CaBi2O6 (space group P-31m) | r²SCAN+rVV10 | calculated largest E_g near the Fermi energy 1.605 eV | calculated HOMO-LUMO energy gap ΔE_HL 1.605 eV
Mg2CdZnTe4 (space group I-42m), In incorporated on the Cd sublattice, sublattice concentration 1/4 | HSE06 (remark: doubtful: the k-mesh, or the interpolation on it, may be too coarse) | calculated largest E_g near the Fermi energy 1.441 eV